Simulation summary

| crystal | space group | system | method | remark | result | experiment |
|---|---|---|---|---|---|---|
| L12 triiron aluminide | - | - | WC | - | density of states within about 0.4 eV of the Fermi level 0.724 states/eV per atom; spin polarisation near the Fermi level -24.44 %; largest spin moment on one atom 2.335 μB | Fe3Al (Fm-3m): ordered moment 1.46 μB (for Fe, Fe II site, average) |
| Pd2NiZn | Fm-3m | - | r²SCAN | - | density of states within about 0.4 eV of the Fermi level 0.749 states/eV per atom; spin polarisation near the Fermi level -71.19 %; largest spin moment on one atom 0.829 μB | - |
| La$_2$Rh$_3$AuSb$_4$ | P$\bar{4}$m2 | - | r²SCAN | - | density of states within about 0.4 eV of the Fermi level 0.460 states/eV per atom | - |
| BaIrRhB$_2$ | I$\bar{4}$m2 | S$_\text{B}$, on 1 of 10 sublattice sites | GGA-PBEsol | - | density of states within about 0.4 eV of the Fermi level 0.311 states/eV per atom | - |
| Y$_2$Co$_2$Zn | P4/mbm | Ga$_\text{Zn}$, on 1 of 6 sublattice sites | HSE | doubtful: it relaxed to a cell whose proportions differ from the given one's by over 8% | density of states within about 0.4 eV of the Fermi level 0.405 states/eV per atom; spin polarisation near the Fermi level 7.41 %; net spin moment of the cell 10.52 μB; largest spin moment on one atom 1.744 μB | - |
| Hf5ZrC3N3 | Amm2 | neutral Zr-on-Hf antisite (next to 4 C and 2 N), 24-atom cell | r2SCAN+SOC | - | density of states within about 0.4 eV of the Fermi level 0.212 states/eV per atom | - |
| TaW2Mo | Imm2 | neutral Ta vacancy, 36-atom cell | r²SCAN | - | density of states within about 0.4 eV of the Fermi level 0.515 states/eV per atom | - |
| Ca2PdCuAl4 | Amm2 | neutral Al vacancy (12-fold site), 32-atom cell | SOGGA11 | - | density of states within about 0.4 eV of the Fermi level 0.438 states/eV per atom | - |
| titanium trialuminide (TiAl$_3$) | I4/mmm | - | optB88-vdW | - | density of states within about 0.4 eV of the Fermi level 0.393 states/eV per atom | - |
| CaLaCo$_4$Ge$_4$ | P4/mmm | Sr$_\text{La}$, on 1 of 4 sublattice sites | r²SCAN | - | density of states within about 0.4 eV of the Fermi level 0.586 states/eV per atom | - |
| MgHf2Pd9 | P4/mmm | - | TASK | - | density of states within about 0.4 eV of the Fermi level 0.437 states/eV per atom | - |
| D022 Pd$_3$In | - | Sb$_\text{Pd}$ (site 2 of 2), with 16.7% antimony | GGA-PBEsol | - | density of states within about 0.4 eV of the Fermi level 0.399 states/eV per atom | - |
| CaLa$_2$CoBi | P2/m | Sr$_\text{La}$, on 1 of 12 sublattice sites | r²SCAN | - | density of states within about 0.4 eV of the Fermi level 0.544 states/eV per atom | - |
| Co$_2$PtNi$_2$Al$_5$ | P4mm | - | LAK | - | density of states within about 0.4 eV of the Fermi level 0.453 states/eV per atom | - |
| La2Pd3AuP4 | P-4m2 | - | r²SCAN | - | density of states within about 0.4 eV of the Fermi level 0.325 states/eV per atom | - |
| VMn$_2$As | Fm$\bar{3}$m | P$_\text{As}$, on 1 of 8 sublattice sites | GGA-PBEsol | - | density of states within about 0.4 eV of the Fermi level 0.526 states/eV per atom | - |
| Au$_2$Ag$_3$Zn$_6$ | C2/m | - | WC | doubtful | density of states within about 0.4 eV of the Fermi level 0.295 states/eV per atom | - |
| BaAg$_2$GaSn | P4/nmm | Mg$_\text{Sn}$, with 12.5% magnesium | GGA-PBEsol | - | density of states within about 0.4 eV of the Fermi level 0.516 states/eV per atom | - |
| Zr8C4O | P-4m2 | - | TM | - | density of states within about 0.4 eV of the Fermi level 0.525 states/eV per atom | - |
| Nb$_4$AlC$_3$ | P6$_3$/mmc | O$_\text{C}$ (site 1 of 2), with 16.7% oxygen | r2SCAN+SOC | - | density of states within about 0.4 eV of the Fermi level 0.377 states/eV per atom | - |
| Ti2As | P31m | Ta substituting for Ti (11-fold site), 1 in 18 | OFR2 | - | density of states within about 0.4 eV of the Fermi level 0.875 states/eV per atom | - |
| Nb$_4$GeSe$_8$ | P$\bar{1}$ | - | r2SCAN+rVV10 | - | density of states within about 0.4 eV of the Fermi level 0.490 states/eV per atom | - |
| corundum-type titanium sesquioxide | - | Pb$_\text{Ti}$, on 1 of 16 sublattice sites | HISS | - | density of states within about 0.4 eV of the Fermi level 0.054 states/eV per atom | - |
| Mo$_3$Ag | Cmmm | - | LDA (VWN) | - | density of states within about 0.4 eV of the Fermi level 0.698 states/eV per atom | - |